Computed values

Q: What does scalar-relativistic CCSD(T) give for an isolated pair of neutral Si and W atoms (lowest electronic state found, spin-unrestricted) (remark: unlike r2SCAN's)?
A: The number of excess majority-spin electrons at a distance of 1 Å is 0.00 and the number of excess majority-spin electrons at a distance of 2 Å is 0.00.

Task: estimate the scalar-relativistic CCSD(T) result for the Kr + Kr system (two neutral atoms in free space) (spin treatment: unrestricted, state: lowest found) (remark: unlike r2SCAN's).
Answer: number of excess majority-spin electrons at a distance of 1.2 Å 0.00